* Ru(CH2CHCHCH2) adsorbate on Ru(0001): rev-vdW-DF2 q_ads (Bader) -0.20 e, ΔΦ upon adsorption (1 adsorbate per 1.02 nm²) -0.85 eV, harmonic ν_max of the adsorbate 3114 cm-1
* Mo(CO) on Mo(110) with 8.0 preadsorbed O atoms per nm², slab area 1.12 × 10⁻¹⁴ cm² per cell: rev-vdW-DF2 (remark: the layer rearranges into a higher form than its reference, and a lower one may exist) q_ads (Bader) -0.48 e, work function change upon adsorption, ΔΦ -0.34 eV, harmonic ν_max of the adsorbate 1235 cm-1